| crystal | symmetry | theory | formation energy from the elements [eV per atom] |
|---|---|---|---|
| CaSnN2 | I-42d, No. 122 | r²SCAN | -0.56 |
| Ba3Cr2O8 | C2, No. 5 | r2SCAN+U | -2.69 |
| ZnPt(CN)4 | P4/nmm | r²SCAN | 0.11 |
| PbSb2O6-type SrSb2O6 | - | r2SCAN+U | -2.18 |
| Li4Sr3Sb4 | Immm, No. 71 | r²SCAN | -1.04 |
| Ho2NiAl3 | R-3m, No. 166 | r²SCAN | -0.57 |
| S3O4F6 | Cm, No. 8 | r2SCAN+D4 | -1.46 |
| BaRh2Si2 | I4/mmm | PBE | -0.86 |